Task: estimate the rev-vdW-DF2 result for the band of the C-C stretch of CH bonded to two C and Hf (the lower in wavenumber of 2 such; one mode per cell) at the reacting site before the step O-H* + O-Hf(C5H5)(NMe2)2* → (O)2Hf(C5H5)(NMe2)* + HNMe2 (earlier: HfCp(NMe2)3 binds at O-H and loses NMe2 as HNMe2) on SiO₂ (amorphous, surface OH: 4.1 nm⁻²) (cell area 1.5 nm²) (remark: such values missed their lab check in r2SCAN+rVV10; one small patch, and a learned potential made the glass).
Answer: harmonic vibrational frequency 1124 1/cm